Calculated properties

RPBE predicts that hexagonal tungsten carbide (WC) (P63mc) has a formation energy from the elements of 0.42 eV/atom. Experimentally, WC (P-6m2) has a formation enthalpy of -38.07 kJ/mol (298 K).
MACE-MPA-0 (machine-learned potential) predicts that LaPd5 (P6/mmm) has a formation energy from the elements of -0.58 eV/atom.